## gallium(III) arsenide (GaAs), (110) face
r2SCAN+rVV10 results
electron affinity E_ea calculated with a semilocal XC functional: 4.09 eV
depth of the valence band maximum below the vacuum level in semilocal DFT: 5.12 eV
experiment: electron affinity = 4.07 eV (single crystal, (110) face, photoelectric threshold minus gap), ionisation energy = 5.47 eV ((110) face, 300 K, photoelectric threshold)

## Pb3Ti2O7 [I4/mmm], (001) surface
r2SCAN+rVV10 results
remark: the crystal distorts in a learned potential
electron affinity E_ea calculated with a semilocal XC functional: 2.98 eV
depth of the valence band maximum below the vacuum level in semilocal DFT: 4.76 eV